Calculated properties

Task: estimate the r²SCAN+rVV10 result for Re_2 cluster on the clean GaAs(110) surface (lowest-energy flat-lying configuration) (remark: may include a change of the surface itself; an atom lies within the surface; the flat form isn't level).
Answer: d_min(Re-Re) in the cluster 2.21 Å, d_min(Ga_surf) 2.41 Å, Q_Bader of the cluster 0.24 e, total Hirshfeld spin moment of the cluster 0.4 Bohr magnetons and adhesion energy relative to the free cluster frozen in its supported geometry (positive = bound) 6.16 eV